formula	symmetry	method	W 5d partial density of states at the Fermi level per eV per W atom	B 2p partial density of states at the Fermi level per eV per B atom	C 2p partial density of states at the Fermi level per eV per C atom
BCW₃	Cmcm, no. 63	r2SCAN	0.52	0.093	0.11